Calculated properties

ordered Ti0.2Zr0.8 (space group I4/m, No. 87) was studied in DFT (r2SCAN), where its ΔHf equals 0.08 eV per atom. Au2CdGeS3Te (space group Cm) was studied in PET-OMat-S (machine-learned potential), where its ΔHf equals -0.19 eV per atom. FeHfNiSi2 (space group I-4m2, No. 119) was studied in r2SCAN+rVV10, where its ΔHf equals -0.62 eV per atom. Cu4RuTi (space group F-43m, No. 216) was studied in r2SCAN-L, where its ΔHf equals -0.03 eV per atom. Within DFT (PBEsol), Ga4NP2Sb (space group R3m) is found to have a ΔHf of -0.11 eV per atom. Within DFT (PBEsol), F6SSr (space group C2/m, No. 12) is found to have a ΔHf of -2.36 eV per atom. Al4YZr5 (space group P4/mmm, No. 123) was studied in BEEF-vdW, where its ΔHf equals -0.31 eV per atom. HfZrWC2 (space group R3m) was studied in SevenNet-0 (machine-learned potential), where its ΔHf equals -0.58 eV per atom. Within DFT (PBEsol), Mn2Bi (space group P4/nmm) (remark: not the ground state) is found to have a ΔHf of 0.41 eV per atom. Within hybrid DFT (HSE06), AgCaIr (space group Imma, No. 74) (remark: doubtful: it includes the strain energy of another functional's geometry) is found to have a ΔHf of -0.21 eV per atom. ordered CdBr0.25Cl1.75 (space group Pm, No. 6) was studied in HSE06+D3(BJ), where its ΔHf equals -1.29 eV per atom. Within hybrid DFT (HSE06), HfVW (space group P4/nmm) is found to have a ΔHf of 0.13 eV per atom. Within r2SCAN-L, Ca2Bi3 (space group Immm) (remark: doubtful: it includes the strain energy of another functional's geometry) is found to have a ΔHf of -0.65 eV per atom. Within DFT (PBEsol), BaCuNi (space group P-6m2, No. 187) is found to have a ΔHf of 0.11 eV per atom. Within DFT (PBEsol), BiLu2Te (space group R-3m, No. 166) is found to have a ΔHf of -0.95 eV per atom. Within DFT (PBEsol), ScTe (space group P4/nmm, No. 129) is found to have a ΔHf of -1.19 eV per atom.